Q: What does linear response in PBEsol give for Nb5Ge4 (Pnma)?
A: The electron-phonon coupling constant is 0.75.

Q: What does linear response in PBEsol give for Ba2 O9 Ta5 (P4/mmm)?
A: The electron-phonon coupling constant is 0.18.